Computed values

| formula | theory | remark | result |
|---|---|---|---|
| 2% biaxially tensile-strained free-standing ML 2H-WS$_{2}$ containing one Ti_W defect | HSE06 | a lower bound, as the guest's own compounds aren't counted; not checked against measurements | formation energy of the neutral defect (W-rich, Ti from hcp Ti) -0.62 eV; formation energy of the neutral defect (S-rich, Ti from hcp Ti) -3.32 eV |
| Pb_Mo point defect in suspended monolayer 2H-MoS$_{2}$ | rev-vdW-DF2 | the same atoms are lower as another defect; a lower bound, as the guest's own compounds aren't counted; not checked against measurements | neutral defect formation energy (Mo-rich, Pb from fcc Pb) 6.78 eV; neutral defect formation energy (S-rich, Pb from fcc Pb) 4.11 eV |